DFT results

We ran r2SCAN + SOC on KLiBaZnF₆ (F4̄3m, no. 216) and found that its valence-band spin-splitting energy is 0.00 meV and its CB spin splitting is 0.00 meV.
We ran r2SCAN + SOC on RbTlGeOSeS (C2/m, no. 12) and found that its valence-band spin-splitting energy is 0.00 meV, its valence-band spin-splitting constant is 0.00 eV Å, its CB spin splitting is 0.00 meV and its spin-splitting coefficient α_CB is 0.00 eV Å.